First-principles data

Task: estimate the LDA result for Mn substituting for Si in Cu2CdSiS4 [Pmn21] (1 in 4) (remark: doubtful: it includes the strain energy of another functional's geometry).
Answer: ΔE_sub 1.68 eV

Task: estimate the GGA-PBEsol result for Hf substituting for Ti (15-fold site) in Ti2Nb4Co7 [R3m] (1 in 8).
Answer: ΔE_sub 0.10 eV

Task: estimate the SevenNet-l3i5 (machine-learned potential) result for the (11-20) surface of Mo2GaC [R3m] (9.0 Å film).
Answer: E_surf 2.19 J m⁻²

Q: What does rVV10 give for a sheet of Re2SeTe3 [P-1] (2 layers)?
A: The mh* (harmonic average over directions) is 1.157 mₑ.

Q: What does mBEEF give for the (110) tetragonal Nb₄Mo surface [No. 87] (10.3 Å thick film)?
A: The calculated Eg is 0.00 eV.

Q: What does r²SCAN give for HgSn3SbAs [P21/m]?
A: The average volume per atom is 26.9 A^3/atom.

Q: What does SCAN+rVV10 give for Ga_Al (site 1 of 3) in tetragonal CuAl₅ [No. 123] (1 in every 20 substituted) (remark: doubtful: it includes the strain energy of another functional's geometry)?
A: The ΔE_sub is -0.05 eV.

Task: estimate the LDA result for orthorhombic MoRu₂Ni₂ [No. 42].
Answer: mean density of states in a window of roughly ±0.4 eV centred on EF 1.249 states/eV per atom

Task: estimate the HSE result for Sb_Sn (site 1 of 4) in trigonal ordered Sn₀.₂₅Si₀.₂₅Ge₀.₅ [No. 156] (1 in every 12 substituted) (remark: doubtful: it includes the strain energy of another functional's geometry).
Answer: ΔE_sub 0.60 eV

Q: What does r²SCAN give for the (110) Heusler TiNi₂Ga surface (8.2 Å thick film)?
A: The mean nearest-neighbor separation is 2.454 Å, the slab thickness between the outermost nuclei is 6.297 Å and the separation of the closest pair of atoms is 2.404 Å.

Q: What does TM give for a neutral Nb vacancy in NbNi2Al3 [P4/mmm] (24-atom cell, from the pure elements) (remark: doubtful: it includes the strain energy of another functional's geometry)?
A: The E_f is 2.27 eV.

Task: estimate the r²SCAN result for the (100) monoclinic Bi₃Sb₂Te₂ surface [No. 12] (21.6 Å thick film).
Answer: E_vac − EF 3.79 eV

Q: What does HSE give for tetragonal GdMn₂Si₂ [No. 139]?
A: The mean density of states in a window of roughly ±0.2 eV centred on EF is 0.315 states/eV per atom, the electron spin polarization in an energy window around EF is -8.02 % and the maximum spin magnetic moment on a single atom is 7.115 μ_B.

Q: What does r2SCAN+D3(BJ) give for the (110) cubic K₂GeF₆ surface (11.6 Å thick film)?
A: The E_vac − E_CBM is 1.80 eV.

Q: What does r2SCAN+SOC give for the (001) tetragonal MnIr₄ surface [No. 87] (3.8 Å thick film) (remark: not the ground state)?
A: The calculated Eg is 0.00 eV.

Q: What does r²SCAN give for monoclinic GdBiO₄ [No. 14]?
A: The ΔHf is -2.16 eV per atom.

Task: estimate the r²SCAN result for a neutral V vacancy (4-fold site) in Gd2V2O7 [P-1] (44-atom cell) (remark: not the ground state).
Answer: total spin moment per cell 59 μ_B and maximum spin magnetic moment on a single atom 6.759 μ_B

Task: estimate the SCAN+rVV10 result for monoclinic Sn₄Hg₂Se₂STe₃ [No. 6].
Answer: median optical transition energy 2.063 eV

Task: estimate the GGA-PBEsol result for Te substituting for Se in a sheet of TaSe2 (1 in 24).
Answer: calculated ε(lowest unoccupied) − ε(highest occupied) 0.000 eV

Q: What does PET-OMat-S (machine-learned potential) give for the (010) monoclinic Y₆GaTe₅ surface [No. 12] (12.8 Å thick film)?
A: The E_surf is 0.53 J m⁻².

Q: What does v2-sregTM give for a neutral Ti vacancy (site 2 of 2) in Ti4AuGaC2 [P-6m2] (32-atom cell) (remark: doubtful: the average over energy may be far from the value at the Fermi level itself, and can even change the other way)?
A: The mean density of states in a window of roughly ±0.4 eV centred on EF is 0.576 states/eV per atom.

Task: estimate the HSE result for Pb_Al in tetragonal Rh₃Al [No. 127] (1 in every 8 substituted).
Answer: mean density of states in a window of roughly ±0.4 eV centred on EF 0.526 states/eV per atom

Q: What does PET-OMAD-S (machine-learned potential) give for hexagonal Hf₂Al [No. 194]?
A: The average volume per atom is 19.4 A^3/atom.

Task: estimate the MACE-MPA-0 (machine-learned potential) result for tetragonal TlGa₃S₄ [No. 97].
Answer: Γ-point frequency of the computational cell's topmost phonon branch 348.6 cm^-1